| Formula | Case | Theory | Remark | Transition level above valence band of orthorhombic Hf0.5Zr0.5O2 (+1/-1) [eV] |
|---|---|---|---|---|
| O vacancy with added H near the interface of orthorhombic Hf0.5Zr0.5O2(100) on amorphous SiO2 | at a depth of 0.3 Å in orthorhombic Hf<sub>0.5</sub>Zr<sub>0.5</sub>O<sub>2</sub>, measured from interface 1 | HISS | one site in one model; includes a wider rearrangement of the stack; the same calculation in HSE06 missed its lab check | 5.00 |